DFT results

Crystal; Symmetry; Functional; Result
LaIrSi; P6_3/mmc; r2SCAN; "bare intraband plasma frequency ħω_p 4.30 eV; minimum principal-axis bare plasma energy ħω_p,min 3.44 eV; lowest plasmon energy 14.76 eV; plasmonic quality factor −ε1/ε2 at 633 nm 0.01; absorptance averaged over the solar spectrum in the opaque limit 42 %; luminous transmittance T_lum for a 10 nm thin film 34 %"
MgAg3Zn; C2/c; r2SCAN; "bare intraband plasma frequency ħω_p 7.95 eV; minimum principal-axis bare plasma energy ħω_p,min 7.00 eV; lowest plasmon energy 8.06 eV; plasmonic quality factor −ε1/ε2 at 633 nm 2.3; absorptance averaged over the solar spectrum in the opaque limit 17 %; luminous transmittance T_lum for a 10 nm thin film 40 %"
Hf4PdAg; P4/mmm; r2SCAN; "bare intraband plasma frequency ħω_p 3.69 eV; minimum principal-axis bare plasma energy ħω_p,min 2.81 eV; lowest plasmon energy 13.26 eV; absorptance averaged over the solar spectrum in the opaque limit 43 %; luminous transmittance T_lum for a 10 nm thin film 18 %; width of the hyperbolic region 0.00 eV"
LaMg5Ag2; Immm; r2SCAN; "bare intraband plasma frequency ħω_p 5.12 eV; minimum principal-axis bare plasma energy ħω_p,min 4.44 eV; lowest plasmon energy 10.25 eV; plasmonic quality factor −ε1/ε2 at 633 nm 1.2; absorptance averaged over the solar spectrum in the opaque limit 28 %; luminous transmittance T_lum for a 10 nm thin film 35 %"
Ti3BTe; P2_1/m; r2SCAN; "bare intraband plasma frequency ħω_p 2.75 eV; minimum principal-axis bare plasma energy ħω_p,min 2.27 eV; lowest plasmon energy 19.30 eV; absorptance averaged over the solar spectrum in the opaque limit 46 %; luminous transmittance T_lum for a 10 nm thin film 25 %; width of the hyperbolic region 0.00 eV"
IrCuZn; P3m1; r2SCAN; "bare intraband plasma frequency ħω_p 6.39 eV; minimum principal-axis bare plasma energy ħω_p,min 5.68 eV; lowest plasmon energy 13.01 eV; plasmonic quality factor −ε1/ε2 at 633 nm 0.15; absorptance averaged over the solar spectrum in the opaque limit 35 %; luminous transmittance T_lum for a 10 nm thin film 16 %"
YPdPt2Si2; P-3m1; r2SCAN; "bare intraband plasma frequency ħω_p 5.09 eV; minimum principal-axis bare plasma energy ħω_p,min 1.57 eV; lowest plasmon energy 18.25 eV; plasmonic quality factor −ε1/ε2 at 633 nm 0.51; absorptance averaged over the solar spectrum in the opaque limit 39 %; luminous transmittance T_lum for a 10 nm thin film 39 %"
BaRhPt; Imma; r2SCAN; "bare intraband plasma frequency ħω_p 3.97 eV; minimum principal-axis bare plasma energy ħω_p,min 3.82 eV; plasmonic quality factor −ε1/ε2 at 633 nm 0.25; absorptance averaged over the solar spectrum in the opaque limit 43 %; luminous transmittance T_lum for a 10 nm thin film 28 %; width of the hyperbolic region 0.00 eV"